First-principles data

- bare (010) surface of α-MoO3, 1.29 nm² supercell: HSE06//r2SCAN+rVV10 (remark: the slab may be too thin) E_VBM − E_vac for the upper half of the slab -9.62 eV, E_CBM − E_vac for the slab's top half -6.35 eV
- SiGe (F-43m) with In on 0.926% of the Si sites (2.2×10²⁰ cm⁻³), ordered alloy, periodic array of neutral dopants, at the undoped r2SCAN lattice, no spin-orbit coupling: TASK on r2SCAN geometries (remark: not checked against measurements) valence-band shift ΔE_v relative to the undoped crystal, aligned at the host cores 0.068 eV, spectral weight retained by the valence band edge 92 %, In character at the top of the valence band 2.4 %, energy shift of the bottom of the conduction band on doping, with the cores of the host atoms lined up 0.016 eV, Bloch character retained by the conduction band edge 99 %, atom-projected weight of In at the conduction band edge E_C 0.3 %
- zinc-blende SiGe, silicon-site selenium, chemically ordered alloy, total spin moment of 0 μ_B in the +2 charge state and 1 μ_B in the +1 charge state: r2SCAN (remark: such barriers missed their lab check, and real ones can be far lower) classical barrier for hole capture at charge state +1 (configuration-coordinate diagram) 0.12 eV, Marcus barrier height for hole trapping at the defect with charge +1 0.11 eV
- GaN(0001) 2×2 (N adatoms, H-covered), neutral Sn atom on Ga's site, 1.05 nm² supercell: r2SCAN+rVV10 (remark: the dopant has lost some of that site's bonds; the polar slab has an unscreened field) Bader charge of the Sn atom (in the third atomic layer) 1.47 e
- the gas-phase dissociative ionization e⁻ + PH(NH2) → PH⁺ + NH2 + 2 e⁻: r2SCAN-D4//ωB97X-D3(BJ) (remark: not checked against measurements; a structure keeps a stray imaginary mode) E_th (thermochemical, 0 K) 13.56 eV
- wurtzite GaN containing 33.3 at.% lutetium relative to total cations, (0001) growth plane, +3% biaxial strain, disorder represented by a single quasi-random Ga32Lu16N48 supercell: r2SCAN+rVV10 (remark: not checked against measurements) ε_⊥^S (static, E ⊥ c) 11.37, static k value along c at fixed strain 15.29
- originally adsorbate-free (101) facet of anatase TiO2 after an uptake of 1.7 HCl per nm², 1.16 nm² supercell: rev-vdW-DF2//r2SCAN+rVV10 E_vac(modified) − E_vac(unmodified), each relative to the potential deep in the slab 0.40 eV
- non-crystalline In-Zn oxide of metal composition In:Zn = 1:3, Zn atom (neighbours O at 1.90, 1.96 and 1.97 Å; nearest metal Zn at 2.73 Å; 3.1 Å from the defect) at an O vacancy holding one H (charge 0; as H on metal; the missing O was bonded to 2 In and 2 Zn; nearest metals Zn at 2.0 Å, In at 2.1 Å, In at 2.4 Å, Zn at 3.0 Å and Zn at 3.1 Å): HSE06 on r2SCAN geometries (remark: not checked against measurements; a learned potential made the glass; the isotropic part lacks core polarization; this form is never the stable one in HSE06) a_iso(⁶⁷Zn) 31.4 MHz, ⁶⁷Zn HFC tensor principal value of least magnitude 21.2 MHz, principal value of A(⁶⁷Zn) with the second-largest magnitude 27.4 MHz, ⁶⁷Zn hyperfine principal value (largest in magnitude) 45.8 MHz
- Mg,O-codoped wurtzite Al0.67Sc0.33N with 4.17% of the cation sites occupied by Mg and 4.17% of the anion sites by O, stress-free, Al30Sc16Mg2N46O2 SQS supercell, one configuration, monodomain: r2SCAN+rVV10 (remark: not checked against measurements) piezoelectric stress coefficient e33 2.86 C/m2, piezoelectric stress coefficient e31 -0.81 C/m2, piezoelectric stress coefficient e15 -0.23 C/m2, piezoelectric modulus e31,f of a laterally clamped film -2.86 C/m2
- adsorbed Co(CH2CHCH)(CO)3 on CoSi(100) (mixed Co/Si termination, 14.1 Si/nm² preadsorbed), supercell area of 1.56 nm²: optB88-vdW//rev-vdW-DF2 (remark: the same calculation in rev-vdW-DF2 missed its lab check on clean surfaces; the surface itself rearranges; an adsorbed state may be short-lived) formation energy w.r.t. Co(s) + CH4(g) + H2O(g) + H2(g) 7.46 eV, change in adsorbate binding energy from the clean surface (positive = weakened, negative = strengthened) 0.69 eV
- two-atom system of uncharged Mg and La in free space, energies in the center-of-mass system, collision at zero impact parameter, lowest state found: scalar-relativistic LDA (remark: not checked against measurements) distance of closest approach at 1 eV 2.276 Å, distance of closest approach at 3 eV 2.057 Å, distance of closest approach at 10 eV 1.718 Å, distance of closest approach at 30 eV 1.411 Å, distance of closest approach at 100 eV 1.047 Å, distance of closest approach at 300 eV 0.775 Å
- amorphous Al2O3 with 7.2 OH per nm², reaction [C4H10O3Si]H* + MoO2Cl2 → [C4H10O3Si]MoO2Cl* + HCl at a full inhibitor layer of butyltrihydroxysilane (bound by Si(nBu)(OH)3 + OH* → SiC4H11O3* + H2O; 3.6 per nm²), 1.11 nm² cell, gas at 10 Pa: transition-state theory on HSE06-D3(BJ)//r2SCAN+rVV10 (remark: not checked against measurements; an unconfirmed saddle; one patch of a glass that a learned potential made; the slab has a lower form; with estimated vibrations) log10 of the net rate per site in s⁻¹ at 250 °C, ignoring competing reactions -0.9, log10 of the net rate per site in s⁻¹ at 400 °C, ignoring competing reactions -0.8, log10 of the net rate per site in s⁻¹ at 550 °C, ignoring competing reactions -0.6
- MoSi2, [3-31] step on the (110) surface, C11b structure, unreconstructed, one layer high, from the vicinal (2 1 -3) surface with terraces 3.4 Å wide: RPBE on rescaled PBEsol geometries (remark: such dipoles came out smaller than the few measured ones) dipole moment per step-edge period μ_step (positive for a work function decrease) -0.017 D
- non-crystalline Ga-Zn oxide of metal composition Ga:Zn = 1:5, Ga atom (neighbours O at 1.82, 1.84, 1.88 and 1.93 Å; nearest metal Zn at 3.03 Å; 4.77 Å from the defect) at an O vacancy (charge +1; the missing O was bonded to 2 Ga and 1 Zn; nearest metals Ga at 1.8 Å, Ga at 2.0 Å, Zn at 2.6 Å, Zn at 3.0 Å and Zn at 3.4 Å): LAK on r2SCAN geometries (remark: a learned potential made the glass; this form is never the stable one in HSE06) l = 0 component of the spin population in the atom's PAW augmentation sphere 0.003 electrons, p spin population ρ_p inside the atom's PAW sphere 0.005 electrons, d component of the site-projected spin magnetisation (PAW sphere) 0.001 electrons
- amorphous InGaZnO4 of low density (5.53 g/cm³), O atom (bonded to 2 Ga and 2 Zn at 1.84 to 2.47 Å), defect-free, quenched sample 3: HSE06 on r2SCAN geometries (remark: such values missed their lab check; a learned potential made the glass) ¹⁷O NMR quadrupolar coupling parameter C_Q -4.33 MHz
- gas-phase dissociative electron attachment e⁻ + B(OMe) → B⁻ + OCH3: CCSD(T)//ωB97X-D3(BJ) (remark: not checked against measurements) E_th (thermochemical, 0 K) 5.95 eV
- amorphous mixed oxide of indium, gallium and zinc in the atomic proportions 3:1:2, Zn atom (bonded to 4 O; 2.90 Å from the defect) at interstitial H (charge -1; as H on metal; nearest metals Zn at 1.7 Å, In at 2.0 Å, Ga at 2.9 Å, Zn at 2.9 Å and Zn at 3.2 Å): r2SCAN (remark: such values missed their lab check; a learned potential made the glass; usually not the lowest form at this charge) ⁶⁷Zn NQCC (C_Q) -19.7 MHz, η_Q 0.86
- monoclinic ZrO2, vacancy–carbon complex (V_O–C_O), charge 0, on the O site with 3 Zr at 2.05 to 2.16 Å and the O site with 4 Zr at 2.15 to 2.27 Å, atom: Zr with 5 O at 2.07 to 2.32 Å and 1 C at 2.09 Å, 2.1 Å from the defect: HSE06 ΔSCF on r2SCAN geometries (remark: such values missed their lab check, which had only other elements) ΔE_B(Zr 3d) relative to the perfect crystal -1.27 eV
- O vacancy near the interface of m-HfO2(001) on a-SiO2, 2.5 Å into monoclinic HfO2 from interface 1, site bonded to 4 Hf: TASK (remark: one site in one model; shallow levels aren't counted) stable charge state with the Fermi level at the VBM of monoclinic HfO2 2 e, stable q for E_F = CBM of monoclinic HfO2 -2 e
- Ru(0001) surface with a 1/4 ML p(2×2) oxygen adlayer in hcp hollow sites, Cl atom (bonded to 3 Ru of the surface; one of 2 alike) of reacted SiCl4 (split into Cl2Si (on O and Ru) and 2 × Cl (on Ru)), 0.99 nm⁻² coverage: PBEsol ΔSCF on r2SCAN+rVV10 geometries (remark: its lab check passed, but had no case like this; other products may be lower) Cl 2p3/2 core-electron binding energy (CEBE) from E_F on a scale anchored to one measured line 198.59 eV
- O-covered Ir(111) (0.25 ML, fcc sites, 2×2), Co atom (bonded to H, 5 C and Co) of intact adsorbed dicobalt hexacarbonyl tert-butylacetylene, 0.98 nm⁻² coverage: r2SCAN ΔSCF on r2SCAN+rVV10 geometries (remark: its lab check passed, but had no case like this; its calibration, in a metal, may not carry over; at best metastable, as a reacted form is lower; less sure for a transition metal in a compound) Co 2p3/2 core-electron binding energy (CEBE) from E_F on a scale anchored to one measured line 780.35 eV
- amorphous In-Ga-Zn oxide (In:Ga:Zn = 5:1:6), H atom (neighbours In at 1.89 Å (which has 4 O), Zn at 1.99 Å (3 O), In at 2.40 Å (4 O); nearest O at 2.62 and 2.67 Å) at an O vacancy holding one H (charge +1; as H on metal; the missing O was bonded to 2 In and 2 Zn; nearest metals Zn at 2.0 Å, In at 2.2 Å, Zn at 2.2 Å, In at 2.3 Å and Ga at 3.7 Å): LAK on r2SCAN geometries (remark: such values missed their lab check, which had only other elements; a learned potential made the glass) electric quadrupole coupling constant C_Q of the ²H nucleus 0.036 MHz, η_Q 0.63
- Al2O3/Al0.25Ga0.75N(0001), Al atom (bonded to 3 N at 1.81 to 1.82 Å; 2.4 Å from the defect's centre; 5.9 Å into the Al0.25Ga0.75N from the interface at the Ga face (0001) of Al0.25Ga0.75N) at an N vacancy (charge +3; 6.1 Å into the Al0.25Ga0.75N from the interface at the N face (000-1) of Al0.25Ga0.75N) in a stack: HSE06 (remark: one small model of the interface; the glass has partly ordered) IAO partial charge on Al in the ground state 1.11 e
- wurtzite AlN containing 33.3 at.% lutetium relative to total cations, (0001) growth plane, +3% biaxial strain, disorder represented by a single quasi-random Al32Lu16N48 supercell: r2SCAN+rVV10 (remark: this method missed its lab check) ordinary component of the high-frequency dielectric tensor, E ⊥ c 5.06, electronic contribution-only relative permittivity ε_∞,33, 3 ∥ c 5.28